Calculated properties

Within LDA + Kubo-Greenwood on PBEsol geometries, a random distribution of Zn on the Al sublattice of aluminum (space group Fm-3m) (5.8 per 100 lattice sites, atoms at rest, averaged over directions) (remark: the extrapolation to zero broadening is over 20% unsure) is found to have a residual electrical resistivity of 1.1 μΩ cm and a residual resistivity per unit defect concentration of 0.19 μΩ cm per % of sites. The reaction O-H* + Si2H6 → O-SiH3* + SiH4 (first ligand exchange) on OH-terminated amorphous InGaZnO4 (6.9 OH nm⁻²) (1.16 nm² cell) was studied in transition-state theory on rev-vdW-DF2//r2SCAN+rVV10 (remark: r2SCAN+rVV10 missed its lab check on barriers; one patch of a glass that a learned potential made), where its log10 of the pseudo-first-order rate constant (s⁻¹) for reaction of a free site with the gas at 1 Torr and 100 °C equals -7.0, its log10 of the pseudo-first-order rate constant (s⁻¹) for reaction of a free site with the gas at 1 Torr and 200 °C equals -5.3, its log10 of the pseudo-first-order rate constant (s⁻¹) for reaction of a free site with the gas at 1 Torr and 300 °C equals -4.2, its log10 of the pseudo-first-order rate constant (s⁻¹) for reaction of a free site with the gas at 1 Torr and 400 °C equals -3.4, its lg(k/s⁻¹) for passage over the barrier from the adsorbed state at 100 °C equals -1.8 and its lg(k/s⁻¹) for passage over the barrier from the adsorbed state at 200 °C equals 1.1. Within RPBE on r2SCAN+rVV10 geometries, a short-circuited W(110)/Hf0.5Zr0.5O2(001)/W(110) capacitor with a polar Pca2_1 film (8 cation planes thick, ordered alloy, at +1% biaxial strain, bcc W strained to fit the film, abrupt single-domain model, polarization counted from cubic fluorite) (remark: the same calculation in r2SCAN+rVV10 missed its lab check; includes any change in the interface's bonding) is found to have a ferroelectric modulation of the electron barrier height (polarisation away from minus towards the electrode) of -0.51 eV. Within DD-RSH-CAM, vanadium substituting for Ga in zinc-blende gallium antimonide (space group F-43m) (remark: this method missed its lab check) is found to have a most positive thermodynamically stable charge state of 0.00 e and a lowest stable charge state q of -1 e. Within r2SCAN+rVV10//rev-vdW-DF2, WOF4* dissociation into WOF3* and F* on the Si-terminated (112) surface of tetragonal WSi2 with 18.5 preadsorbed W atoms per nm² (1.24 nm² cell) (remark: the same calculation in rev-vdW-DF2 missed its lab check on clean surfaces' barriers; an adsorbed state may be short-lived; it may split as it lands; the layer is metastable; only an estimate, as no saddle converged) is found to have a forward barrier Ea,fwd, referenced to the adsorbed reactant of 0.01 eV. the reaction Hf(MeCp)2(NH2)* + H* → Hf(MeCp)(NH2)* + MeCpH* on Hf/N-terminated HfN(100) (MeCpH: 1-methylcyclopentadiene) was studied in rev-vdW-DF2 (remark: the saddle is only one stage's, and another may be higher; DFT didn't follow the whole path), where its length of the breaking Hf-C bond in the transition state equals 2.33 Å, its C-H bond length in the transition state (forming bond) equals 1.71 Å, its absolute value of the transition-state imaginary frequency, frozen slab equals 932 1/cm, its net adsorbate charge at the transition state from Bader analysis equals -0.80 e and its E_ZPE(TS) − E_ZPE(IS) equals -0.10 eV. Within DFT-r2SCAN, vacancy-mediated Ta diffusion in ruthenium monosilicide (space group Pm-3m) (on Ru's site, paired with a vacancy of Ru) is found to have a Bader atomic charge of tantalum in the transition-state configuration of 0.72 e, a transition-state tantalum magnetic moment of 0 μB, a V_rel (saddle point) of 7.8 Å3, a shortest Ta-Si interatomic distance at the saddle point of 2.52 Å and a shortest Ta-Ru interatomic distance at the saddle point of 2.97 Å. Si-doped wurtzite AlN with Si on 6.25% of cation sites and charge-compensating vacancies on 2.08% of cation sites ((0001) film at -1% biaxial strain, one quasi-random Al44Si3N48 cell, uniform polarization reversal through the layered hexagonal structure) was studied in HSE06 on r2SCAN+rVV10 geometries, where its calculated VBM–CBM gap (at the transition state) equals 4.7 eV. F at the Σ5 (001) twist grain boundary in fcc Cu (substituting for Cu, 3.13 solute atoms per nm²) was studied in r2SCAN + Landauer transport (remark: this method missed its lab check on pure metals' clean boundaries; the solute changed the boundary's structure; may not be converged), where its excess specific resistance relative to the clean boundary equals 0.296 fΩ m², its specific resistance equals 0.454 fΩ m², its R̄ equals 33.4 % and its Landauer conductance per unit area equals 0.7358 ×10¹⁵ S/m². Mn on Ga's site in zinc-blende GaP (space group F-43m) (net spin 4 μB at charge 0 and 5 μB at charge -1) was studied in DFT-r2SCAN (remark: from an extrapolated curve; such barriers missed their lab check, and real ones can be far lower), where its classical barrier for hole capture at charge state -1 (configuration-coordinate diagram) equals 0.16 eV. S on P's site next to a vacancy of In in zinc-blende InP (space group F-43m) (charge 0, spin 1, about Cs symmetry, nucleus: P with 3 In at 2.52 to 2.53 Å, 3.99 Å from the atom with the most spin) was studied in DFT-HSE06 (remark: the ground state is unsure; the isotropic part lacks core polarization), where its isotropic hfcc a(³¹P) equals 111 MHz and its axial hyperfine parameter b of phosphorus-31 (with A∥ = a + 2b) equals 8.79 MHz. Within r2SCAN on HSE06 geometries, N on O's site next to N on O's site in MgO (space group Fm-3m) (charge +2, spin 1, about D2h symmetry, nucleus: Mg with 5 O at 2.03 to 2.11 Å and 1 N at 2.34 Å, 2.34 Å from the atom with the most spin, mean of 4 alike) (remark: the isotropic part lacks core polarization) is found to have a ²⁵Mg Fermi contact term a_iso of -2.60 MHz and an axial component b of the ²⁵Mg hyperfine tensor (A∥ = A_iso + 2b) of -0.56 MHz. An N atom (bonded to 3 Si at 1.69 to 1.79 Å; 4.5 Å from the defect's centre; 0.7 Å into the amorphous Si2N2O from the interface) at an N vacancy (charge -1; 3.2 Å into the amorphous Si2N2O from the interface) in a stack of Si2N2O on Si(001) was studied in HSE06 ΔSCF (remark: atoms' shifts narrowly missed their lab check; one small model of the interface), where its N 1s CLS vs. the same atom with the defect absent equals -0.33 eV. a free-standing (101) film of 4 cation layers cut from polar orthorhombic (Pca21) ZrO2 (polar axis c, with 1 × (F⁻ added on the positive face and O replaced by F on the negative face) per 37 Å² cell) was studied in PBEsol on r2SCAN+rVV10 geometries (remark: not checked against measurements; the bare film is only metastable), where its E(modified film + released H2O) − E(bare film + consumed HF), per pair of charges added to the faces equals -3.164 eV. Within HSE06+D3(BJ)//r2SCAN+rVV10, an isolated Mg atom on 2×1-reconstructed Ge(100) with each dimer atom capped by one H (remark: the same calculation in r2SCAN+rVV10 missed its lab check on metal adatoms; D3's coefficients switch near this geometry) is found to have an energy of adsorption from the free atom (negative for stable adsorption) of -0.537 eV. Si substituting for Ni at the coincidence interface of Si-terminated NiSi2(111) with Ta-terminated WC-type TaN(0001) (one antisite atom per 0.88 nm², matched at 7:12 surface cells, rotated by 10.9°, TaN strained by -1% and -1%) was studied in DFT-r2SCAN (remark: this method missed its lab check; an idealized interface, with no sites tried inside the TaN; the host has moments that may be an artifact; the conductor would break within itself first), where its Rice–Wang ΔW_sep per antisite atom, antisite on the TaN fracture surface (negative = embrittling) equals -0.44 eV and its ΔW_sep per area (antisite on the TaN fracture surface) equals -0.08 J/m².